{"formula": "NiCo2Ru", "sg": "Cm, no. 8", "case": "under 8 GPa pressure", "xc": "r2SCAN", "magnetic moment per atom [Bohr magnetons per atom]": 1.2}